Calculated properties

Q: What does vdW-DF give for rutile TiO2 (P42/mnm) (+1.8% shear strain between [110] and [001])?
A: The hole effective mass (harmonic mean over directions) is 3.129 m_0, the ΔE vs. the undeformed cell is 1.239 meV/atom and the shear stress component is 2.025 GPa.
In experiments on unstrained TiO2 (anatase, I41/amd), the hole mass is 0.8 m_e.